* PdAu6Al2 [C2/m]: DFT-HSE06 computed band gap 0.00 eV
* YbAg2Sn [Fm-3m]: DFT-HSE06 computed band gap 0.00 eV
* TlSrSeI [R3m]: DFT-HSE06 computed band gap 3.11 eV
* Rb2AgBrF3 [Amm2]: DFT-HSE06 computed band gap 1.80 eV
* Sr2CeTi2O7 [I4/mmm]: DFT-HSE06 computed band gap 0.00 eV
* Rb4Np3PuS8 [R-3m]: DFT-HSE06 computed band gap 1.79 eV
* (C4H6O2N2)(C2H2O4)·2H2O [P-1]: r2SCAN+rVV10 computed band gap 4.06 eV
* C7H8AgN5O3 [P-1]: DFT-HSE06 computed band gap 3.31 eV
* C10H10N4S [P-1]: DFT-HSE06 computed band gap 3.09 eV
* LaIrF6 [P-31c]: DFT-HSE06 computed band gap 4.63 eV
* ordered Sr3Sb1.5As0.5 [P2_1/c]: DFT-HSE06 computed band gap 1.37 eV
* RbCaCrO4 [P2_1/m]: DFT-HSE06 computed band gap 2.24 eV
* GeNbTe6 [C2/m]: DFT-HSE06 computed band gap 0.00 eV
* ordered FrCd0.5Zn1.5F6 [R-3m]: DFT-HSE06 computed band gap 0.00 eV
* RbLiUTe3 [Cmcm]: DFT-HSE06 computed band gap 1.80 eV
* Ba2CuO2F2 [I4/mmm]: DFT-HSE06 computed band gap 2.65 eV
* K2NiPd2O6 [C2/m]: DFT-HSE06 computed band gap 2.82 eV
* Ba2MnCrO6 [C2/m]: r2SCAN+U computed band gap 0.74 eV
* K2UNpS4 [P2/m]: r2SCAN+rVV10 computed band gap 0.00 eV
* Rb2CuCl3F [Amm2]: DFT-HSE06 computed band gap 3.26 eV
* CdCr2SnO6 [R3]: r2SCAN+U computed band gap 2.42 eV
* Ba3LaInSe6 [R-3c]: DFT-HSE06 computed band gap 2.46 eV
* Cs2NaLuAs2 [Ibam]: DFT-HSE06 computed band gap 1.95 eV
* BiIn2Se4I [Pnma]: r2SCAN+rVV10 computed band gap 1.76 eV
* CrPO4 [Pnma]: DFT-HSE06 computed band gap 4.04 eV
* trirutile-type lithium hexafluorogermanate: DFT-HSE06 computed band gap 8.81 eV
* Rb2ScU2S6 [C2/m]: DFT-HSE06 computed band gap 0.52 eV
* Y12Si5S28 [P1]: DFT-r2SCAN computed band gap 2.11 eV [experimental value: Y6Si2.5S14 (alloy, hexagonal, P63): band gap = 2.4 eV]
* Ca2PdP [P2_1/m]: DFT-r2SCAN computed band gap 0.00 eV
* Sr2LaPaO6 [P2_1/c]: DFT-HSE06 computed band gap 5.42 eV
* HfNb3O6 [R-3]: DFT-HSE06 computed band gap 2.00 eV
* La2AuZn2 [C2/m]: DFT-r2SCAN computed band gap 0.00 eV